DFT results

PBEsol on HSE06 geometries run on AsGa, Zn–vacancy complex (Zn_Ga–v_As), charge +1, spin 1/2, about Cs symmetry, nucleus: As with 4 Ga at 2.45 to 2.47 Å, 2.46 Å from the atom with the most spin, mean of 2 alike (remark: this charge is never the stable one) finished: ⁷⁵As nuclear quadrupole coupling constant = 30.9 MHz, ∫(ρ↑ − ρ↓) dV over the atom's Voronoi cell = 0.036 electrons